[a mean-field microkinetic model on optB88-vdW//rev-vdW-DF2 (worse than guessing on published processes)] two-step thermal ALD cycle Ni(dmap)2 → H2O depositing Ni on Ni(111), doses: 10 Pa for 2 s then 100 Pa for 10 s, with 5 s purges, dmap: 1-dimethylamino-2-propoxide (remark: this model missed its lab check; the model has no sink for the precursor's carbon, so any that stays limits growth): T_low of the atomic layer deposition window, scanned from 50 to 400 °C = 250 °C
[a mean-field microkinetic model on rev-vdW-DF2 (worse than guessing on published processes)] thermal ALD of Cu on Cu(111) from Cu(hfac)2, then H2, doses: 10 Pa for 2 s then 100 Pa for 10 s, with 5 s purges, hfac: hexafluoroacetylacetonate (remark: this model missed its lab check; the precursor already loosens a ligand as it lands; the model has no sink for the precursor's carbon, so any that stays limits growth; the precursor may go on decomposing, so the real window may end far lower; the window has gaps): T_low of the atomic layer deposition window, scanned from 50 to 400 °C = 50 °C